Calculated properties

When a free-standing (001) slab of polar orthorhombic (Pca21) HfO₂ with 6 cation layers (c-axis polarization, (1×2) surface cell, passivated with 2 OH⁻ at the positive polar face and 2 H⁺ at the negative polar face, 1 Nb on Hf sites plus 1 N on O sites in a 52 Å² cell, dopants in the top cation layer at the negative polar face) is calculated with r2SCAN+rVV10 (remark: this method missed its lab check), the segregation energy from the film's middle (negative if favorable) is -1.368 eV per Nb. We ran LDA on r2SCAN+rVV10 geometries on a free-standing ZrO₂ slab (parent phase: monoclinic P21/c, orientation: (-111), cation layers: 6) (clean surfaces, co-doped with 1 Nb_Zr and 1 N_O in a 44 Å² lateral cell, dopants in the second cation layer) (remark: the same calculation in r2SCAN+rVV10 missed its lab check) and found that its segregation energy from the film's middle (negative if favorable) is -0.169 eV per Nb.